Compound; Space group; Case; Functional; Remark; Result
Ba1 Bi1 K1; #216; -; r²SCAN; -; magnetic moment 0.0 μB/atom
Ta1 W1 (001); #129; -; r²SCAN; -; surface energy 3.5 J/m2
S10 Sn4 Y9; #65; -; r2SCAN, for the best-conducting or the mean polarisation; above a zero of ε1 at 1.39 eV that is too damped to count; energy of the lowest plasmon for the best-conducting or the mean polarisation 17.11 eV
F10 Mn2 V3; #12; temperature: 300; r2SCAN+U; -; "share of the heat-carrying phonons' scattering that is by four-phonon collisions at 300 K by the Boltzmann equation in r2SCAN+U 12.1 %; free path beyond which half of the heat is carried at 300 K by the Boltzmann equation in r2SCAN+U 12.2 nm"
In1 Sc1 Se2; #166; temperature: 600, bands: hse06; Boltzmann transport at a constant relaxation time (r2SCAN's bands fitted to HSE06's, with spin-orbit coupling); -; Seebeck coefficient without doping at 600 K 195 μV/K
ZnTi3N2; P63/mmc; -; r²SCAN; -; magnetic moment 0.0 μB/atom
C1 N4 V5; #187; -; PBEsol; -; "shear modulus 245 GPa; Young's modulus 596 GPa"
Cr1 N3 Re4; #187; gap: HSE06, wavelength: 365, period: 100, width: 30, height: 150; Meep, on r2SCAN; -; "wire-grid extinction ratio at 365 nm 49.3 dB; wire-grid transmittance at 365 nm 60 %"
S2 Sc4 Se3; #12; -; r2SCAN+rVV10; -; "density 4.18 g/cm³; energy above competing phases 39 meV/atom; cohesive energy 5.49 eV/atom; states at Fermi level 0.41 per eV per atom"
Al2 I4 La3; #156; -; r²SCAN; -; "ratio of the second-greatest to the greatest of the three principal plasma energies 1; share of sunlight that a flat surface absorbs 71 %; transmittance of daylight through a film 200 nm thick 0.00 %; plasmonic quality −ε1/ε2 at 555 nm 0.00; reflectance at 555 nm 22 %; contrast of the reflectance between polarisations at 555 nm 1 points"
Ag3 Al3 Zn5; #156; -; r²SCAN; -; formation energy 0.0 eV/atom
Mg1 O10 Pd2 Zn7; #25; -; DD-r2SCANH with spin-orbit coupling; -; calculated band gap 2.4 eV
Cd2 S1 Se1 (110); #122; -; r²SCAN; -; surface energy 0.4 J/m2
As1 S1 Ta1; #71; -; r2SCAN+rVV10; -; "density 9.16 g/cm³; energy above competing phases 151 meV/atom; cohesive energy 5.54 eV/atom; states at Fermi level 0.57 per eV per atom"
Ti3Nb2CN4; R-3m; -; r²SCAN; -; "shear modulus 190 GPa; Young's modulus 471 GPa"
MgSb3Te2; P-3m1; -; r2SCAN+rVV10, from the optical spectrum; -; plasma energy of the free electrons 3.98 eV